Simulation summary

According to HSE06, CaAl2ThO6 [Pmc2_1] has an enthalpy of formation of -3.38 eV per atom.